Simulation summary

KBaSnNbO6 (space group F-43m), v_O center by the study of a defect in HSE06 (with r2SCAN's lattice and size correction) → defect's donor level by HSE06, below the conduction-band bottom 2.13 eV, defect's acceptor level by HSE06, above the valence-band top 4.07 eV, distance of the anion vacancy's deepest level from a band edge, by HSE06 2.13 eV
Ni3PbSn (space group Pnma) by DFT-r2SCAN → volume 15.5 Å³ per atom
LiMg4SbTe3 (space group R3m), v_Te⁰ center, Te-rich chemical potentials by r2SCAN+rVV10 → formation energy 4.00 eV
GeSi3O8 (space group P3221), (01-11) surface by DFT-r2SCAN → surface energy 1.58 J/m²